- lithium manganese orthosilicate (Li2MnSiO4) (No. 31), neutral O vacancy (site 1 of 3), 32-atom cell: r2SCAN meta-GGA net spin magnetisation per cell 20 Bohr magnetons, maximum site-projected spin moment 4.213 Bohr magnetons
- Pd2NiAu (R-3m), (10-10) surface, 4.0 Å film: GGA-PBEsol average DOS within approximately ±0.2 eV of the Fermi level 1.390 states/eV per atom, spin polarization near the Fermi level -57.74 %, maximum site-projected spin moment 0.986 Bohr magnetons
- TeP2O6F2 (No. 147): mTASK hole eff. mass (directional harmonic avg.) 2.812 mₑ
- Mg2Cd3Se5 (I-4m2), Bi substituting for Se (site 1 of 3), 1 in 25: PET-OMat-S (machine-learned potential) ΔE_sub 2.38 eV
- (010)-oriented YScO4 surface (No. 8), 8.9 Å film: HSE06 hybrid DFT average nearest-neighbor distance ⟨d_NN⟩ 1.878 Å, distance between the top and bottom atomic planes of the slab 7.307 Å, shortest nearest-neighbor distance 1.429 Å
- In4GaAlAs6 (No. 6), neutral H interstitial defect, 24-atom cell, from the pure elements: r2SCAN meta-GGA energy of formation 1.42 eV
- Be2Cd2Zn3S7 (No. 8), Al-on-Zn substitution (site 3 of 3), 1 in 6: r2SCAN meta-GGA unit-cell parameter a 12.66 Å, b-axis length 3.722 Å, c-axis length 11.62 Å, average of the 4 shortest interatomic distances from the doping site 2.267 Å, per-atom volume change ΔV/V_0 0.369 %
- YRhAl4Ge2 (No. 166), neutral antisite Rh on the Ge sublattice, 32-atom cell, from the pure elements: GGA-PBEsol energy of formation 0.33 eV